DFT results

hexagonal C₂SiZr (space group No. 186) was studied in AM05 (remark: doubtful: it includes the strain energy of another functional's geometry), where its enthalpy of formation equals 0.02 eV per atom. Within MACE-MPA-0 (machine-learned potential), rhombohedral BaRhZn₂ (space group No. 166) is found to have an enthalpy of formation of -0.33 eV per atom. monoclinic ordered Ba₀.₅Sr₀.₅Bi₅ (space group No. 12) was studied in vdW-DF2, where its density of states within about 0.4 eV of the Fermi energy equals 0.534 states/eV per atom. Within PET-OMat-S (machine-learned potential), tetragonal NbPd (space group No. 129) is found to have a lowest optical-branch frequency at the BZ center (negative for an imaginary mode) of 132.2 cm^-1. Within r²SCAN, cubic ordered VCoSi₀.₂₅Ge₀.₇₅ (space group No. 215) (at 8 GPa) is found to have a volume per atom of 13.0 Å³/atom. rhombohedral AgBa₂N (space group No. 160) was studied in r²SCAN, where its electron effective mass m* equals 0.27 m_e. BaAuInGa2 (space group Imm2) was studied in r2SCAN-L, where its density of states within about 0.2 eV of the Fermi energy equals 0.394 states/eV per atom. Within PBEsol, rhombohedral Ba₃OS₄Si (space group No. 160) (remark: without LO-TO splitting) is found to have a highest-frequency Γ mode without LO–TO splitting of 855 cm^-1. NiSnO3 (space group R-3) was studied in PET-OMat-S (machine-learned potential), where its volume per atom equals 11.5 Å³/atom. Within CAM-B3LYP, zinc-blende BeS (space group F-43m) is found to have a theoretical Eg of 7.12 eV. In the lab, it shows a band gap of 5.5 eV. ZrTe2S (space group P21/m) was studied in SCAN+rVV10, where its enthalpy of formation equals -0.99 eV per atom. rhombohedral F (space group No. 166) (at 6 GPa) was studied in r2SCAN+D3(BJ) (remark: doubtful), where its length of lattice vector a equals 2.738 angstrom, its lattice parameter c equals 9.926 angstrom, its ρ equals 2.937 g cm⁻³, its average distance from each atom to its closest neighbor equals 1.397 angstrom, its shortest F nearest-neighbour distance equals 1.397 angstrom and its distance from F to its farthest first-shell neighbor equals 1.397 angstrom. When F2 (solid) at ambient pressure is measured, the density is 1.9 g/cm³. Within PET-OMat-S (machine-learned potential), triclinic BiBr₂I₄Na₂Tl (space group No. 1) is found to have a bulk modulus B0 of 12 GPa. Within r²SCAN, hexagonal Ge₂Ni₃Sn (space group No. 191) is found to have a ρ of 8.241 g cm⁻³, an average distance from each atom to its closest neighbor of 2.455 angstrom, a length of lattice vector a of 5.166 angstrom, a lattice parameter c of 3.837 angstrom and a mean bond length between the Ni site and its 10 nearest neighbours of 2.522 angstrom. Within MS0, Ba2Te2SeS (space group P1) (+1.2% biaxial strain in the (001) plane) is found to have a volume per atom of 37.7 Å³/atom. tetragonal B₂MgRh₂ (space group No. 139) was studied in MACE-MPA-0 (machine-learned potential) (remark: without LO-TO splitting), where its highest-frequency Γ mode without LO–TO splitting equals 549 cm^-1. Within PBEsol, hexagonal Au₂LaPd₃ (space group No. 191) is found to have an elastic stiffness constant C33 of 277.0 GPa, an elastic stiffness constant C44 of 49.38 GPa, an isotropically averaged Drude plasma energy of 4.156 eV, a basal-plane Drude plasma energy ħω_p of 3.307 eV, an intraband plasma frequency ωp (E ∥ c) of 5.471 eV and a bulk resistivity × MFP, directional mean of 16.51 10⁻¹⁶ Ω m². tetragonal CCrFe₂Sn (space group No. 123) (-1.5% uniaxial strain along [001]) was studied in HSE06 (remark: doubtful), where its energy relative to the unstrained structure equals 1.570 meV per atom and its uniaxial stress (tension positive) equals -2.555 GPa. Within LDA, tetragonal BeCdP₄SiSn (space group No. 82) is found to have a theoretical Eg^dir of 1.325 eV. cubic CLiSc (space group No. 216) was studied in PBEsol, where its volume per atom equals 12.2 Å³/atom. Within PBEsol, orthorhombic Cu₂Pd₃Pt₃ (space group No. 71) is found to have a polycrystalline longitudinal sound velocity of 4.529 km s⁻¹, a transverse wave speed cT in a polycrystalline solid of 2.092 km s⁻¹ and a Debye temperature from elastic constants of 291.5 K. Within PBEsol, LaIrGeN (space group P4/nmm) is found to have a bulk modulus B0 of 157 GPa. Within PBEsol+DMFT, inverse Heusler Mn₂RuSn (-1.5% biaxial strain in the (111) plane, other dimensions held) is found to have a largest persistent d-electron local moment in the paramagnet of 3.577 μB and a largest equal-time local magnetic moment of any d shell of 3.736 μB. theta-NTa was studied in HSE06, where its density of states within about 0.4 eV of the Fermi energy equals 0.024 states/eV per atom.